Calculated properties

With RPBE, we obtain for ordered CuIn<sub>0.5</sub>Al<sub>0.5</sub>O<sub>2</sub> (space group C2/m) (+0.5% (001) biaxial strain) an average volume per atom of 12.7 Å3/atom.

Calculations on ordered Sn<sub>0.5</sub>Ge<sub>0.2</sub>Si<sub>0.3</sub> (space group R3m) (uniaxial strain ε = +3% along [0001]) with PBE yield an avg. transverse strain ε<sub>T</sub> of -0.621 %.